Calculated properties

r2SCAN+rVV10 gives polar orthorhombic (Pca21) Hf0.5Zr0.5O2 ((001) film at +2% biaxial strain, one quasi-random Hf16Zr16O64 cell, lowest unconstrained path found for polarization reversal in 32 formula units) (remark: not checked against measurements; the path passes a structure below both polar states; its saddle is one of uniform reversal) an energy barrier for polarization reversal of 19.9 meV per formula unit.

DFT (PBEsol) gives Ti-substituted Pca2₁ ZrO2, 6.25% of cation sites ((111) film biaxially strained by -3%, one Zr30Ti2O64 SQS, P reversal in 32 f.u., lowest path found, path unconstrained) (remark: not checked against measurements; the path passes a structure below both polar states) an energy barrier for polarization reversal of 12.6 meV per formula unit.